{"compound": "Y- and F-doped o-ZrO₂ (Pca2₁), Y on 3.12% of cation sites and F on 1.56% of anion sites", "system": "stress-free, one quasi-random Zr31YO63F cell, single domain, axis 1 the long one and 3 along the polarization as counted from fluorite", "method": "r²SCAN", "remark": "not checked against measurements", "piezoelectric stress coefficient e33 [C/m2]": -1.43, "piezoelectric stress coefficient e31 [C/m2]": -1.88, "piezoelectric stress coefficient e32 [C/m2]": -1.85, "piezoelectric stress coefficient e15 [C/m2]": -0.30, "piezoelectric stress coefficient e24 [C/m2]": 0.72}